Simulation summary

DFT-r2SCAN run on amorphous InGaZnO4, O atom (bonded to 3 Ga; 2.50 Å from the defect) at an O vacancy holding one H (charge -1; as H on metal; the missing O was bonded to 1 Ga and 2 Zn; nearest metals Ga at 1.7 Å, Zn at 1.9 Å, Zn at 2.1 Å, Ga at 3.2 Å and Ga at 3.6 Å) (remark: not checked against measurements; a learned potential made the glass; it may ionize in a larger cell; metals trap two of the electrons, and in HSE06 such forms are almost never as stable as charge +1; without the cell's charged background, about 0.2 eV higher per unit of positive charge; with the core hole its sign may differ) finished: initial-state ΔBE(O 1s) vs. the O mean in the defect-free film = 0.34 eV, initial-state ΔBE(O 1s) vs. the same atom without the defect = 0.04 eV